First-principles data

| compound | symmetry | system | theory | net spin magnetization integrated over the cell [μ_B] | largest local magnetic moment (spin contribution) [μ_B] |
|---|---|---|---|---|---|
| Sr4N2HBr | R-3m, rhombohedral | neutral vacancy on the Sr sublattice (VSr) (3-fold site), 32-site supercell | BLYP+D3 | 1.994 | 0.621 |